Calculated properties

When a T-phase (P42/nmc) Hf₀.₅Zr₀.₅O₂ (101) film with 5 layers of metal ions and vacuum on both sides (indexed on a 3.6 × 3.6 × 5.2 Å cell, Hf and Zr in alternate planes, with 4 H2O taken up on each face per 45 Å² cell) is calculated with r2SCAN+rVV10 (remark: not checked against measurements; it may have no barrier to the lower form; only metastable), the surface stress σ_s parallel to the 7.16 Å side of the cell (+ tensile, − compressive) is -1.51 N/m, the surface stress perpendicular to the 7.16 Å cell edge (tensile positive) is 1.04 N/m and the shear surface stress abs(f_12) (axis 1 along the 7.16 Å lattice vector) is 0.00 N/m.